{"compound": "Ga2Al4AsSb5", "space_group": "Pmm2, No. 25", "system": "neutral interstitial Li, 24-atom cell", "method": "HSE06", "theoretical widest gap near the Fermi level [eV]": 1.078, "theoretical gap between filled and empty levels [eV]": 0.000}